Computed values

Nb3WO8 [Cmmm], at 6 GPa by DFT (r2SCAN) -> density of states within about 0.4 eV of the Fermi level 0.404 states/eV per atom
ordered NiSi0.25Ge0.75 [P2_1/m, monoclinic], biaxially strained by +1.6% in the (010) plane by DFT (LDA) -> density of states within about 0.4 eV of the Fermi level 0.296 states/eV per atom, energy relative to the unstrained cell 2.918 meV/atom, mean in-plane stress, positive in tension 1.688 GPa
HfCrN2 [P-6, hexagonal], fixed HfMoN2 cell by DFT (PBEsol) (remark: doubtful) -> density of states within about 0.4 eV of the Fermi level 0.519 states/eV per atom
CaCdIn10 [P6/mmm] by r²SCAN+rVV10 (remark: doubtful) -> density of states within about 0.4 eV of the Fermi level 0.398 states/eV per atom
W4Mo3N7 [P-6m2, hexagonal], ordered P-6m2 structure with 7% unlike-atom pairs by DFT (PBE) -> density of states within about 0.4 eV of the Fermi level 0.549 states/eV per atom
YNi4B [P6/mmm, hexagonal], biaxially strained by +3.6% in the (10-10) plane by DFT (PBEsol) -> density of states within about 0.4 eV of the Fermi level 0.632 states/eV per atom, energy relative to the unstrained cell 29.00 meV/atom, mean in-plane stress, positive in tension 10.48 GPa
Mo3ReS5Se3 [P3m1, trigonal], +2.4% [11-20] uniaxial strain by rev-vdW-DF2 -> density of states within about 0.4 eV of the Fermi level 0.298 states/eV per atom, energy relative to the unstrained cell 4.915 meV/atom, uniaxial stress, positive in tension 3.325 GPa
ordered TiSSe0.75Te0.25 [P3m1, trigonal] by PBE+D3(BJ) (remark: doubtful) -> density of states within about 0.4 eV of the Fermi level 0.522 states/eV per atom
Co2Ni3Si10 [I4/mmm], at 6 GPa by PW91 -> density of states within about 0.4 eV of the Fermi level 0.165 states/eV per atom
Zr2CN [Fmmm, orthorhombic] by DFT (LDA) -> density of states within about 0.4 eV of the Fermi level 0.236 states/eV per atom
tungsten triselenide (WSe3) [P6/mmm, hexagonal] by GFN1-xTB (tight binding) -> density of states within about 0.4 eV of the Fermi level 0.520 states/eV per atom
AuFeTe2 [Cm, monoclinic], +1.5% [100] uniaxial strain by DFT (PBEsol) -> density of states within about 0.4 eV of the Fermi level 0.915 states/eV per atom, largest spin moment on one atom 2.739 μB, energy relative to the unstrained cell 0.522 meV/atom, uniaxial stress, positive in tension 0.376 GPa